We ran r2SCAN+rVV10 with HSE06 band edges on Pd(001) in contact with rutile-type SnO2(110) and found that its n-SBH is 0.188 eV.
We ran r2SCAN+rVV10 with HSE06 band edges on the WC(10-10) (P-6m2)/CaCN2(01-12) (R-3m) interface (remark: this method failed a lab check: a barrier's change between two metals on one substrate) and found that its n-SBH is 3.27 eV and its p-SBH is 1.58 eV.
When the Ru(0001) (P6_3/mmc)/Cu2ZnSiS4(010) (Pmn2_1) interface is calculated with r2SCAN+rVV10 with HSE06 band edges (remark: this method failed a lab check: a barrier's change between two metals on one substrate), the n-SBH is 1.10 eV and the p-SBH is 1.60 eV.
We ran r2SCAN+rVV10 with HSE06 band edges on the V2AlC(0001) (P6_3/mmc)/PtO2(100) (Pnnm) interface (remark: this method failed a lab check: a barrier's change between two metals on one substrate) and found that its n-SBH is 1.03 eV and its p-SBH is 1.08 eV.
We ran r2SCAN+rVV10 with HSE06 band edges on the CoSi(110) (P2_13)/Na2S(110) (Fm-3m) interface (remark: this method failed a lab check: a barrier's change between two metals on one substrate) and found that its n-SBH is 0.692 eV and its p-SBH is 2.89 eV.
We ran r2SCAN+rVV10 with HSE06 band edges on Fm-3m Pt(111) on P-3m1 La2O2Se(0001), fit 3 (remark: this method failed a lab check: a barrier's change between two metals on one substrate) and found that its n-SBH is 2.31 eV and its p-SBH is 0.951 eV.
We ran r2SCAN+rVV10 with HSE06 band edges on Cr(110) in contact with SiO2(0001) (quartz type) and found that its n-SBH is 2.39 eV. In experiments on Cr on SiO2 (amorphous), the Schottky barrier for electrons is 3.28 eV (film, SiO2 electron affinity taken as 0.9 eV, C-V).
We ran r2SCAN+rVV10 with HSE06 band edges on the TbAs(100) (Fm-3m)/LaN(100) (Fm-3m) interface (remark: this method failed a lab check: a barrier's change between two metals on one substrate; 4f levels left out) and found that its n-SBH is -0.164 eV and its p-SBH is 0.806 eV.
We ran r2SCAN+rVV10 with HSE06 band edges on Cu(111) in contact with rock salt-type LiCl(110) and found that its n-SBH is 3.85 eV.
When the RuAl(110) (Pm-3m)/SiO2(01-11) (P3_221) interface is calculated with r2SCAN+rVV10 with HSE06 band edges (remark: this method failed a lab check: a barrier's change between two metals on one substrate), the n-SBH is 3.44 eV and the p-SBH is 4.42 eV.
We ran r2SCAN+rVV10 with HSE06 band edges on the Na(100) (Im-3m)/BaWO4(001) (I4_1/a) interface (remark: this method failed a lab check: a barrier's change between two metals on one substrate) and found that its n-SBH is 0.441 eV and its p-SBH is 5.77 eV.
We ran r2SCAN+rVV10 with HSE06 band edges on the TaAs2(20-1) (C2/m)/Ba2HfS4(001) (I4/mmm) interface (remark: this method failed a lab check: a barrier's change between two metals on one substrate) and found that its n-SBH is 0.167 eV and its p-SBH is 1.46 eV.
When the Al(110) (Fm-3m)/BaCu4S3(011) (Cmcm) interface is calculated with r2SCAN+rVV10 with HSE06 band edges (remark: this method failed a lab check: a barrier's change between two metals on one substrate), the n-SBH is 0.0516 eV and the p-SBH is 0.815 eV.
We ran r2SCAN+rVV10 with HSE06 band edges on Nb(110) in contact with HfO2(110) (polar orthorhombic hafnia type) and found that its n-SBH is 1.96 eV.
We ran r2SCAN+rVV10 with HSE06 band edges on the Ta2C(0001) (P-3m1)/BiOF(001) (P4/nmm) interface (remark: this method failed a lab check: a barrier's change between two metals on one substrate) and found that its n-SBH is 0.458 eV and its p-SBH is 3.75 eV.
When PdCoO2 in contact with InGaAs2(110) is calculated with r2SCAN with HSE06 band edges (remark: this method failed a lab check: a barrier's change between two contacts on one III–V crystal; this method failed a lab check: a barrier's change between two nitrides or other such compounds on Si or Ge), the n-SBH is -0.00594 eV and the p-SBH is 0.525 eV.
We ran r2SCAN+rVV10 with HSE06 band edges on the Hf(0001) (P6_3/mmc)/Si3Ge(112) (P-4m2) [diamond structure (110)] interface (remark: this method failed a lab check: a barrier's change between two metals on one substrate) and found that its n-SBH is 0.337 eV and its p-SBH is 0.488 eV.
We ran r2SCAN+rVV10 with HSE06 band edges on the ScGe(111) (Cmcm)/Te2SO7(010) (Pmn2_1) interface (remark: this method failed a lab check: a barrier's change between two metals on one substrate) and found that its n-SBH is 1.14 eV and its p-SBH is 3.69 eV.
We ran r2SCAN+rVV10 with HSE06 band edges on the Au(100) (Fm-3m)/ZnGa2Se4(001) (I-4) interface (remark: this method failed a lab check: a barrier's change between two metals on one substrate) and found that its n-SBH is 1.49 eV and its p-SBH is 0.934 eV.
We ran r2SCAN+rVV10 with HSE06 band edges on the Au(111) (Fm-3m)/K2SiF6(111) (Fm-3m) interface (remark: this method failed a lab check: a barrier's change between two metals on one substrate) and found that its n-SBH is 5.38 eV and its p-SBH is 4.82 eV.
We ran r2SCAN+rVV10 with HSE06 band edges on 1L SnS supported on TaS2 (remark: this method failed a lab check: a barrier's change between two contacts, against spectra) and found that its n-SBH is 1.90 eV and its p-SBH is 0.238 eV.
We ran r2SCAN+rVV10 with HSE06 band edges on the Ta4AlC3(0001) (P6_3/mmc)/Lu2Si2O7(110) (C2/m) interface (remark: this method failed a lab check: a barrier's change between two metals on one substrate) and found that its n-SBH is 1.62 eV and its p-SBH is 5.11 eV.
When Cr(110) in contact with scheelite-type BaWO4(101) is calculated with r2SCAN+rVV10 with HSE06 band edges, the n-SBH is 1.02 eV.
When Ga in contact with InGaP2(001) is calculated with r2SCAN with HSE06 band edges (remark: this method failed a lab check: a barrier's change between two contacts on one III–V crystal; this method failed a lab check: a barrier's change between two nitrides or other such compounds on Si or Ge), the n-SBH is 0.948 eV and the p-SBH is 0.786 eV.